We ran LAK on r2SCAN geometries on an In atom (bonded to 5 O and 1 H; to 6 O without the defect; 2.05 Å from the defect) at an O vacancy holding two H (charge 0; as two H on metals; the missing O was bonded to 2 In and 2 Zn; nearest metals In at 2.2 Å, In at 2.2 Å, Zn at 2.6 Å, Zn at 3.1 Å and In at 3.7 Å) in In-Ga-Zn oxide (amorphous, 2:1:2 metal atomic ratio) (remark: such values missed their lab check, which had only other elements; a learned potential made the glass) and found that its nuclear quadrupole interaction constant C_Q(¹¹⁵In) is 147 MHz.
We ran HSE06 on r2SCAN geometries on an In atom (bonded to 5 O; 2.98 Å from the defect) at interstitial H (charge +1; as a hydroxyl; nearest metals In at 2.6 Å, In at 2.8 Å, In at 2.8 Å, In at 3.0 Å and Ga at 3.1 Å) in amorphous In-Ga-Zn oxide (In:Ga:Zn = 2:1:1) (remark: such values missed their lab check, which had only other elements; a learned potential made the glass) and found that its nuclear quadrupole interaction constant C_Q(¹¹⁵In) is -202 MHz.
When an In atom (with a share of the trapped electrons; neighbours O at 2.15, 2.17, 2.28 and 2.40 Å; nearest metal In at 2.83 Å; 1.9 Å from the defect) at an O vacancy (charge 0; the missing O was bonded to 3 In; nearest metals In at 1.8 Å, In at 1.9 Å, In at 2.7 Å, Zn at 3.0 Å and Zn at 3.3 Å) in amorphous indium zinc oxide with an atomic In:Zn ratio of 1:1 is calculated with LAK on r2SCAN geometries (remark: such values missed their lab check, which had only other elements; a learned potential made the glass), the nuclear quadrupole interaction constant C_Q(¹¹⁵In) is -263 MHz and the quadrupolar asymmetry is 0.53.
We ran r2SCAN with semicore states on an In atom (bonded to 7 O at 2.14 to 2.36 Å) in amorphous InGaZnO4 cooled from the melt at 270 K/ps (melt-quench model no. 4, without defects) (remark: such values missed their lab check, which had only other elements; a learned potential made the glass; the sign means little, as η is near 1) and found that its nuclear quadrupole interaction constant C_Q(¹¹⁵In) is 116 MHz.
When an In atom (bonded to 5 O; 2.19 Å from the defect) at an O vacancy (charge +2; the missing O was bonded to 2 In and 1 Ga; nearest metals Ga at 1.9 Å, In at 2.2 Å, In at 2.2 Å, In at 3.4 Å and In at 3.8 Å) in In-Ga-Zn oxide (amorphous, 3:1:1 metal atomic ratio) is calculated with LAK on r2SCAN geometries (remark: such values missed their lab check, which had only other elements; a learned potential made the glass; includes a lasting rearrangement of the glass), the nuclear quadrupole interaction constant C_Q(¹¹⁵In) is -97 MHz.
We ran r²SCAN on an In atom (neighbours O at 2.10, 2.23, 2.24, 2.30 and 2.35 Å; H at 1.85 Å; nearest metal In at 3.12 Å; 1.85 Å from the defect) at an O vacancy holding one H (charge +1; as H on metal; the missing O was bonded to 3 In and 1 Zn; nearest metals In at 2.0 Å, In at 2.4 Å, In at 2.5 Å, Zn at 2.9 Å and In at 3.4 Å) in In-Ga-Zn oxide (amorphous, 5:1:3 metal atomic ratio) (remark: such values missed their lab check, which had only other elements; a learned potential made the glass; the structure isn't a minimum in HSE06) and found that its nuclear quadrupole interaction constant C_Q(¹¹⁵In) is -270 MHz and its quadrupolar asymmetry is 0.32.
We ran HSE06 on r2SCAN geometries on an In atom (with a share of the trapped electrons; neighbours O at 2.19, 2.20, 2.30, 2.32 and 2.32 Å; nearest metal In at 3.04 Å; 2.42 Å from the defect) at interstitial H (charge -1; as a hydroxyl; nearest metals In at 2.3 Å, Zn at 2.3 Å, In at 2.4 Å, In at 2.5 Å and In at 2.9 Å) in amorphous indium zinc oxide with an atomic In:Zn ratio of 2:1 (remark: such values missed their lab check, which had only other elements; a learned potential made the glass; it may ionize in a larger cell; metals trap two of the electrons, and in HSE06 such forms are almost never as stable as charge +1; includes a lasting rearrangement of the glass; the sign means little, as η is near 1) and found that its nuclear quadrupole interaction constant C_Q(¹¹⁵In) is 164 MHz and its quadrupolar asymmetry is 0.89.
When an In atom (with a share of the trapped electrons; neighbours O at 2.13, 2.15 and 2.36 Å; nearest metal Ga at 2.79 Å; 1.96 Å from the defect) at an O vacancy holding one H (charge -1; as H on metal; the missing O was bonded to 2 In and 1 Ga; nearest metals Ga at 1.5 Å, In at 2.0 Å, In at 2.4 Å, Ga at 3.0 Å and Ga at 3.4 Å) in amorphous indium gallium oxide with an atomic In:Ga ratio of 1:2 is calculated with r²SCAN (remark: such values missed their lab check, which had only other elements; a learned potential made the glass; metals trap two of the electrons, and in HSE06 such forms are almost never as stable as charge +1; the sign means little, as η is near 1), the nuclear quadrupole interaction constant C_Q(¹¹⁵In) is -392 MHz and the quadrupolar asymmetry is 1.
We ran HSE06 on r2SCAN geometries on an In atom (bonded to 6 O at 2.17 to 2.38 Å) in In-Ga-Zn oxide (amorphous, 5:1:6 metal atomic ratio) (melt-quench model no. 1, without defects) (remark: such values missed their lab check, which had only other elements; a learned potential made the glass) and found that its nuclear quadrupole interaction constant C_Q(¹¹⁵In) is -170 MHz.
When an In atom (bonded to 4 O; to 5 O without the defect; 2.40 Å from the defect) at an O vacancy (charge +2; the missing O was bonded to 3 In and 2 Zn; nearest metals Zn at 2.2 Å, In at 2.4 Å, In at 2.4 Å, Zn at 2.4 Å and In at 2.6 Å) in amorphous indium zinc oxide with an atomic In:Zn ratio of 1:2 is calculated with LAK on r2SCAN geometries (remark: such values missed their lab check, which had only other elements; a learned potential made the glass; the sign means little, as η is near 1), the nuclear quadrupole interaction constant C_Q(¹¹⁵In) is 178 MHz.
We ran r2SCAN with semicore states on an In atom (bonded to 5 O at 2.09 to 2.32 Å) in amorphous indium gallium oxide with an atomic In:Ga ratio of 3:1 (melt-quench model no. 4, without defects) (remark: such values missed their lab check, which had only other elements; a learned potential made the glass) and found that its nuclear quadrupole interaction constant C_Q(¹¹⁵In) is -137 MHz.
When an In atom (bonded to 5 O; 3.35 Å from the defect) at an O vacancy holding two H (charge +2; as one H on metal and a hydroxyl; the missing O was bonded to 1 In and 2 Ga; nearest metals In at 2.0 Å, Ga at 2.2 Å, Ga at 2.2 Å, Ga at 3.2 Å and In at 3.3 Å) in amorphous In-Ga oxide (In:Ga = 1:1) is calculated with LAK on r2SCAN geometries (remark: such values missed their lab check, which had only other elements; a learned potential made the glass; the structure isn't a minimum in HSE06), the nuclear quadrupole interaction constant C_Q(¹¹⁵In) is -228 MHz.
When an In atom (bonded to 5 O at 2.07 to 2.42 Å) in amorphous In-Ga-Zn oxide (In:Ga:Zn = 3:1:2) (defect-free, quenched sample 2) is calculated with r²SCAN (remark: such values missed their lab check, which had only other elements; a learned potential made the glass), the nuclear quadrupole interaction constant C_Q(¹¹⁵In) is -260 MHz and the quadrupolar asymmetry is 0.65.
We ran r²SCAN on an In atom (neighbours O at 2.15, 2.16, 2.22, 2.33, 2.38 and 2.63 Å; H at 1.82 Å; nearest metal Ga at 3.12 Å; 1.82 Å from the defect) at an O vacancy holding one H (charge +1; as H on metal; the missing O was bonded to 2 In and 1 Ga; nearest metals In at 2.0 Å, In at 2.1 Å, Ga at 2.8 Å, In at 3.1 Å and Ga at 3.2 Å) in amorphous indium gallium oxide with an atomic In:Ga ratio of 2:1 (remark: such values missed their lab check, which had only other elements; a learned potential made the glass; includes a lasting rearrangement of the glass) and found that its nuclear quadrupole interaction constant C_Q(¹¹⁵In) is -253 MHz and its quadrupolar asymmetry is 0.68.
We ran r²SCAN on an In atom (bonded to 5 O; 3.40 Å from the defect) at an O vacancy holding two H (charge +2; as one H on metal and a hydroxyl; the missing O was bonded to 1 In and 3 Zn; nearest metals Zn at 1.9 Å, Zn at 2.0 Å, Zn at 2.4 Å, In at 2.6 Å and Ga at 3.1 Å) in In-Ga-Zn oxide (amorphous, 1:1:4 metal atomic ratio) (remark: such values missed their lab check, which had only other elements; a learned potential made the glass) and found that its nuclear quadrupole interaction constant C_Q(¹¹⁵In) is -275 MHz and its quadrupolar asymmetry is 0.25.
When an In atom (bonded to 6 O; 3.77 Å from the defect) at an O vacancy (charge 0; the missing O was bonded to 2 In and 2 Ga; nearest metals In at 1.9 Å, Ga at 2.2 Å, In at 2.3 Å, Ga at 2.4 Å and In at 2.9 Å) in In-Ga-Zn oxide (amorphous, 3:2:1 metal atomic ratio) is calculated with HSE06 on r2SCAN geometries (remark: such values missed their lab check, which had only other elements; a learned potential made the glass), the nuclear quadrupole interaction constant C_Q(¹¹⁵In) is 263 MHz.